Calculated properties

According to DFT-r2SCAN, SbP4O12 in C2/c has a mean Bader charge (Sb) of 2.66 e, a mean Bader charge (P) of 3.88 e and a mean Bader charge (O) of -1.52 e.
At the DFT-r2SCAN level, LaPdGa6 in P4/mmm shows a mean Bader charge (La) of 1.46 e, a mean Bader charge (Pd) of -0.92 e and a mean Bader charge (Ga) of -0.09 e.
According to DFT-r2SCAN, LaPdAu4 in #216 has a mean Bader charge (La) of 1.71 e, a mean Bader charge (Pd) of -0.30 e and a mean Bader charge (Au) of -0.35 e.
At the r2SCAN+rVV10 level, BaCmAgPo3 in #63 shows a mean Bader charge (Ba) of 1.38 e, a mean Bader charge (Cm) of 1.57 e, a mean Bader charge (Ag) of -0.07 e and a mean Bader charge (Po) of -0.96 e.
At the DFT-r2SCAN level, Lu5Ga3 in #193 shows a mean Bader charge (Lu) of 1.28 e and a mean Bader charge (Ga) of -2.13 e.
According to DFT-r2SCAN, CuAu5Al4 in Immm has a mean Bader charge (Cu) of -0.57 e, a mean Bader charge (Au) of -1.36 e and a mean Bader charge (Al) of 1.85 e.
According to DFT-r2SCAN, LaIrAuGa2 in P4/nmm has a mean Bader charge (La) of 1.65 e, a mean Bader charge (Ir) of -1.53 e, a mean Bader charge (Au) of -0.82 e and a mean Bader charge (Ga) of 0.35 e.
According to DFT-r2SCAN, YNbO2(SeO3)2 in Cmce has a mean Bader charge (Y) of 2.34 e, a mean Bader charge (Nb) of 2.88 e, a mean Bader charge (Se) of 2.14 e and a mean Bader charge (O) of -1.19 e.